First-principles data

compound  symmetry  theory  formation energy [eV per atom]
Na-Li-Pt-Bi compound NaLi3Pt2Bi2  #122  r2SCAN meta-GGA  -0.5
Zr2NbTl  Fm-3m  DFT (PBE)  0.1